We ran r²SCAN on Y4Al3N7 (R3m) and found that its B0 is 194 GPa.

When Y6SbAs3Se2 (C2, No. 5) is calculated with PET-OMat-S (machine-learned potential), the B0 is 71 GPa.

When CsNa2TlCl4 (P2/m, No. 10) is calculated with HSE06, the B0 is 19 GPa.

When HfSiC2 (Cm) is calculated with PBEsol, the B0 is 174 GPa.

We ran PBEsol on MoRh2 (P6_3/mmc, No. 194) and found that its B0 is 286 GPa.

When Ba2Zn2SiGe (P-6m2, No. 187) is calculated with MACE-MPA-0 (machine-learned potential), the B0 is 43 GPa.

When Ti2CoAl3 (P4/mmm, No. 123) is calculated with MACE-MPA-0 (machine-learned potential), the B0 is 148 GPa.

We ran PBEsol on Si2TeS3 (C2, No. 5) and found that its B0 is 24 GPa.

We ran PBEsol on Cd6S3SeTe2 (P3m1) and found that its B0 is 51 GPa.

When Sc4YN5 (Immm, No. 71) is calculated with PET-OMAD-S (machine-learned potential), the B0 is 193 GPa.

When Cs2LiRhF6 (P-3m1) is calculated with PBEsol, the B0 is 25 GPa.

We ran HSE06 on CdLaAuGa (F-43m, No. 216) and found that its B0 is 70 GPa.

When Zr4InAl (P-6m2, No. 187) is calculated with PET-OMat-S (machine-learned potential), the B0 is 99 GPa.

When Ti2AuNiAl2 (P-6m2, No. 187) is calculated with PET-OMat-S (machine-learned potential), the B0 is 129 GPa.

When Cu2InGaSe4 (I-4) is calculated with PBEsol, the B0 is 66 GPa.

We ran HSE06 on La3YO (Pm-3m, No. 221) and found that its B0 is 52 GPa.

We ran r²SCAN on HfRuIrAl (F-43m) and found that its B0 is 234 GPa.

When CaZn3O4 (P-43m, No. 215) is calculated with rigid-ion Morse (force field), the B0 is 124 GPa.

When LuNiSiN (P4/nmm, No. 129) is calculated with PBEsol, the B0 is 170 GPa.

When Mg2SnGeO6 (R3, No. 146) is calculated with rigid-ion Morse (force field), the B0 is 165 GPa.

We ran PBEsol on Al4Sb3As (R-3m) and found that its B0 is 72 GPa.

We ran PBEsol on HfV2SiC4 (P3m1, No. 156) and found that its B0 is 192 GPa.

We ran PBEsol on CaBe3 (P6_3/mmc, No. 194) and found that its B0 is 55 GPa.

When W2Mo4RuRh (Pmmm, No. 47) is calculated with PET-OMAD-S (machine-learned potential), the B0 is 275 GPa.

We ran SevenNet-0 (machine-learned potential) on MgCu5 (P6/mmm) and found that its B0 is 112 GPa.

When AgTlTe (Pnma) is calculated with PBEsol, the B0 is 46 GPa.

When C2GeSi7 (Imm2, No. 44) is calculated with PET-OMat-S (machine-learned potential), the B0 is 110 GPa.

We ran SevenNet-0 (machine-learned potential) on Sr2CaAu (P4mm) and found that its B0 is 22 GPa.

When AlNbO4 (F-43m, No. 216) is calculated with SevenNet-0+D3(BJ) (machine-learned potential), the B0 is 89 GPa.

When SrCaBi4O8 (Cm, No. 8) is calculated with HSE06+D3(BJ), the B0 is 36 GPa.

We ran PBEsol on CuSnAsTe (R3m) and found that its B0 is 58 GPa.

When NbMoRu (P4/nmm, No. 129) is calculated with PBEsol, the B0 is 247 GPa.